Computed values

Crystal & System & Method & Remark & Result \\
\hline
W(110) with a terrace F coverage of 0.9 nm⁻² & etch step *WO2 + *F → WO2F(g) (the W is an adatom, and takes F from the terrace), A = 1.13 nm² per surface cell & r²SCAN+rVV10 & not checked against measurements & reaction energy to the adsorbed products, before desorption -0.16 eV \\
Si DB with three Si nearest neighbours near the interface of Si(001)/SiO$_{2}$/HfO$_{2}$ & 0.4 Å into the Si from interface 1, the upper (001) face of Si against SiO2, total charge +1, reaction: Si-H → bare Si + H in a nearby bond & r²SCAN & one path at one site in one model; the same calculation in HSE06 missed its lab check & energy of the transition state relative to the neutral passivated site alone and a hole at the valence edge of Si 2.40 eV \\